compound	system	theory	remark	surface energy (mean of both faces, relative to the crystal and free HF and H2O at 0 K) [J/m2]	energy relative to the bulk monoclinic (P21/c) phase and free HF and H2O at 0 K [meV per cation]	energy of the crystal that it was cut from relative to the bulk monoclinic (P21/c) phase [meV per cation]	energy change from the bare film (per pair of charges put on the faces, taking up HF and giving off H2O, negative if favorable) [eV]	vacuum level at the polarization's positive face minus that at its negative face [eV]	change in ionisation energy from the bare film (from the bulk band edge, mean of both faces) [eV]
freestanding (101)-oriented ZrO2 thin film 8 cation layers thick, cut from the ferroelectric orthorhombic Pca2_1 phase	polar axis c, with 1 × (F⁻ added on the positive face and O replaced by F on the negative face) per 37 Å² cell	HSE06 on r2SCAN+rVV10 geometries	not checked against measurements	0.9	329.8	62.7	-3.957	-0.67	0.45